DFT results

We ran r²SCAN on La2NiPt4Sb3 (P-4m2) and found that its mean Bader basin volume (La) is 22.3 Å³, its mean Bader basin volume (Ni) is 14.3 Å³, its mean Bader basin volume (Pt) is 23.8 Å³ and its mean Bader basin volume (Sb) is 20.7 Å³.

When Lu2Co3Ga9 (Cmcm) is calculated with r²SCAN, the mean Bader basin volume (Lu) is 14.3 Å³, the mean Bader basin volume (Co) is 14.0 Å³ and the mean Bader basin volume (Ga) is 15.5 Å³.

When Ni3RhSi4 (Pm) is calculated with r²SCAN, the mean Bader basin volume (Ni) is 12.1 Å³, the mean Bader basin volume (Rh) is 16.8 Å³ and the mean Bader basin volume (Si) is 11.6 Å³.

When Y2ZnTiO6 (P21/c) is calculated with r²SCAN, the mean Bader basin volume (Y) is 12.1 Å³, the mean Bader basin volume (Zn) is 8.5 Å³, the mean Bader basin volume (Ti) is 6.7 Å³ and the mean Bader basin volume (O) is 12.4 Å³.

When SrCaCrNbO6 (Pc) is calculated with r2SCAN+U, the mean Bader basin volume (Sr) is 15.1 Å³, the mean Bader basin volume (Ca) is 11.8 Å³, the mean Bader basin volume (Cr) is 7.5 Å³, the mean Bader basin volume (Nb) is 8.7 Å³ and the mean Bader basin volume (O) is 12.6 Å³.

When NiTi(PO4)2 (P21/m) is calculated with r2SCAN+U, the mean Bader basin volume (Ni) is 9.3 Å³, the mean Bader basin volume (Ti) is 7.1 Å³, the mean Bader basin volume (P) is 2.8 Å³ and the mean Bader basin volume (O) is 14.4 Å³.

We ran r2SCAN+rVV10 on Ba2Au3InBi4 (P-4m2) and found that its mean Bader basin volume (Ba) is 29.5 Å³, its mean Bader basin volume (Au) is 28.9 Å³, its mean Bader basin volume (In) is 26.3 Å³ and its mean Bader basin volume (Bi) is 31.5 Å³.

When MgPd2Ga2 (C2/c) is calculated with r²SCAN, the mean Bader basin volume (Mg) is 6.0 Å³, the mean Bader basin volume (Pd) is 21.7 Å³ and the mean Bader basin volume (Ga) is 15.3 Å³.

When Ac2BrF5 (Immm) is calculated with r²SCAN, the mean Bader basin volume (Ac) is 21.4 Å³, the mean Bader basin volume (Br) is 39.4 Å³ and the mean Bader basin volume (F) is 15.6 Å³.

We ran r2SCAN+U on CaNi(SeO4)2 (R-3) and found that its mean Bader basin volume (Ca) is 13.4 Å³, its mean Bader basin volume (Ni) is 8.8 Å³, its mean Bader basin volume (Se) is 7.9 Å³ and its mean Bader basin volume (O) is 13.3 Å³.

When CaPd2Al2 (I4/mmm) is calculated with r²SCAN, the mean Bader basin volume (Ca) is 14.0 Å³, the mean Bader basin volume (Pd) is 31.4 Å³ and the mean Bader basin volume (Al) is 8.9 Å³.

When Zr5SnSi2 (I4/mcm) is calculated with r²SCAN, the mean Bader basin volume (Zr) is 17.3 Å³, the mean Bader basin volume (Sn) is 31.2 Å³ and the mean Bader basin volume (Si) is 22.5 Å³.